Calculated properties

rev-vdW-DF2 predicts that TaNbCN (Pmm2) has a DOS within ~0.4 eV of EF of 0.387 states/eV per atom.

optB88-vdW gives a neutral Al antisite on the vanadium site (site 1 of 3) in TiV₃Al₂C₂ (P3m1, trigonal) (32-atom simulation cell) a DOS within ~0.4 eV of EF of 0.503 states/eV per atom.

DFT (PBEsol) gives a neutral Li interstitial in NaLiGa₈ (C2/m, monoclinic) (30-atom simulation cell) a DOS within ~0.4 eV of EF of 0.222 states/eV per atom.

DFT (PBEsol) gives a neutral Si vacancy in alpha-MoSi2 (I4/mmm) (27-atom cell) a DOS within ~0.4 eV of EF of 0.377 states/eV per atom.

DFT (PBEsol) gives a neutral C-site vacancy in Ge₂Si₅C (Pmm2, orthorhombic) (32-atom simulation cell) a DOS within ~0.4 eV of EF of 0.179 states/eV per atom.

DFT (PBEsol) gives cubic Ti₂C a DOS within ~0.4 eV of EF of 0.525 states/eV per atom.

AM05 gives Ge₃C (P4̄m2, tetragonal) a DOS within ~0.4 eV of EF of 0.139 states/eV per atom and a ΔH_mix from the Fd3̄m end members C and Ge of 550.7 meV per atom.

vdW-DF-cx gives a neutral O-site vacancy (next to 1 Nb and 1 Ti) in Ba₂NbTiO₆ (P4/mmm, tetragonal) (30-atom simulation cell) a DOS within ~0.4 eV of EF of 0.306 states/eV per atom.

r2SCAN meta-GGA gives Ag2Ni2Cd3Sn3 (Pm) a DOS within ~0.4 eV of EF of 0.316 states/eV per atom.

r2SCAN meta-GGA predicts that Pd₂Si (Pnma, orthorhombic) has a DOS within ~0.4 eV of EF of 0.182 states/eV per atom.

DFT-LDA predicts that substitutional W on the Nb site in TaNbC₂ (P6̄m2, hexagonal) (substitution level 1/9) has a DOS within ~0.4 eV of EF of 0.701 states/eV per atom.

DFT (PBE) predicts that Zr₃Co₂Ni₂Si₅ (Pmm2, orthorhombic) (remark: doubtful: the average over energy may be far from the value at the Fermi level itself, and can even change the other way) has a DOS within ~0.4 eV of EF of 0.388 states/eV per atom.